Computed values

HISS run on C on Si's site with added H near the interface of nitrided SiO2 on the polar faces of 4H-SiC, d = 3.2 Å into 4H-SiC, interface 1, 4H-SiC (0001) (Si face)/nitrided SiO2 (remark: one site in one model; the passivant doesn't stay bonded at the defect; the same calculation in HSE06 missed its lab check) finished: +1/0 CTL referenced to the 4H-SiC VBM = 1.80 eV, 0/-1 CTL referenced to the 4H-SiC VBM = 2.36 eV